Computed values

NbIr3 in P63/mmc by r2SCAN -> interband ε2 (3 eV) 39, interband ε2 (5 eV) 14
Y3Mg3IrPdCu in P-6 by r2SCAN -> interband ε2 (3 eV) 10, interband ε2 (5 eV) 4.3
tetragonal ScMnCu$_4$In$_2$ in P4/mmm by r2SCAN -> interband ε2 (3 eV) 13, interband ε2 (5 eV) 7.8
monoclinic ordered Ta$_{1.5}$Nb$_{1.5}$Pd in C2/m by r2SCAN -> interband ε2 (3 eV) 14, interband ε2 (5 eV) 13
orthorhombic ordered TiGe$_{1.5}$Si$_{0.5}$ in Pmma by r2SCAN -> interband ε2 (3 eV) 24, interband ε2 (5 eV) 19
cubic Mn in Im-3m by r2SCAN -> interband ε2 (3 eV) 6.6, interband ε2 (5 eV) 10
Y2ScRu in Imm2 by r2SCAN -> interband ε2 (3 eV) 13, interband ε2 (5 eV) 6.8
hexagonal ScAgGe in P-62m by r2SCAN -> interband ε2 (3 eV) 16, interband ε2 (5 eV) 8.3
Mg3Co2P2 in Cmcm by r2SCAN -> interband ε2 (0.5 eV) 22, interband ε2 (0.75 eV) 26, interband ε2 (1 eV) 21, interband ε2 (1.25 eV) 15, interband ε2 (1.5 eV) 17, interband ε2 (2 eV) 12
monoclinic Sr$_3$Ga$_2$Ge$_4$ in C2/m by r2SCAN -> interband ε2 (0.5 eV) 11, interband ε2 (0.75 eV) 11, interband ε2 (1 eV) 12, interband ε2 (1.25 eV) 18, interband ε2 (1.5 eV) 18, interband ε2 (2 eV) 18
Ca2LaCu2Ge2 in R-3m by r2SCAN+rVV10 -> interband ε2 (0.5 eV) 27, interband ε2 (0.75 eV) 34, interband ε2 (1 eV) 27, interband ε2 (1.25 eV) 16, interband ε2 (1.5 eV) 14, interband ε2 (2 eV) 10
tetragonal Ca$_2$Rh$_3$GaSi$_4$ in P-4m2 by r2SCAN -> interband ε2 (0.5 eV) 85, interband ε2 (0.75 eV) 51, interband ε2 (1 eV) 39, interband ε2 (1.25 eV) 25, interband ε2 (1.5 eV) 18, interband ε2 (2 eV) 9.6
Chevrel-phase ErMo$_6$Se$_8$ by r2SCAN -> interband ε2 (3 eV) 13, interband ε2 (5 eV) 13
tetragonal SrLa$_2$Si$_2$ in P4/mbm by r2SCAN -> interband ε2 (0.5 eV) 16, interband ε2 (0.75 eV) 15, interband ε2 (1 eV) 12, interband ε2 (1.25 eV) 24, interband ε2 (1.5 eV) 24, interband ε2 (2 eV) 18
orthorhombic La$_3$Ni$_4$In$_4$ in Immm by r2SCAN -> interband ε2 (0.5 eV) 75, interband ε2 (0.75 eV) 39, interband ε2 (1 eV) 33, interband ε2 (1.25 eV) 32, interband ε2 (1.5 eV) 25, interband ε2 (2 eV) 23
rhombohedral BiInSe$_2$ in R-3m by r2SCAN+rVV10 -> interband ε2 (3 eV) 20, interband ε2 (5 eV) 3.6
orthorhombic Ca$_2$Zn$_2$Sn$_3$ in Cmcm by r2SCAN -> interband ε2 (0.5 eV) 38, interband ε2 (0.75 eV) 26, interband ε2 (1 eV) 27, interband ε2 (1.25 eV) 25, interband ε2 (1.5 eV) 28, interband ε2 (2 eV) 29
AcNiSbH in P3m1 by r2SCAN -> interband ε2 (0.5 eV) 24, interband ε2 (0.75 eV) 15, interband ε2 (1 eV) 10, interband ε2 (1.25 eV) 6.4, interband ε2 (1.5 eV) 3.8, interband ε2 (2 eV) 6.2
tetragonal Bi$_2$Cu$_2$InO$_4$Se$_2$ in I4/mmm by r2SCAN+rVV10 -> interband ε2 (3 eV) 3.3, interband ε2 (5 eV) 7.6
monoclinic CaIrInGa in C2/m by r2SCAN -> interband ε2 (3 eV) 12, interband ε2 (5 eV) 5.6
monoclinic Hf$_2$CuGe in P2$_1$/m by r2SCAN -> interband ε2 (3 eV) 9.0, interband ε2 (5 eV) 9.3
monoclinic Y$_5$TeSe$_5$ in C2/m by r2SCAN+rVV10 -> interband ε2 (3 eV) 1.5, interband ε2 (5 eV) 7.7
Ca3Y4S8 in C2/m by r2SCAN -> interband ε2 (3 eV) 0.18, interband ε2 (5 eV) 3.9
hexagonal La$_2$PtIn$_3$ in P6$_3$/mmc by r2SCAN -> interband ε2 (3 eV) 11, interband ε2 (5 eV) 8.6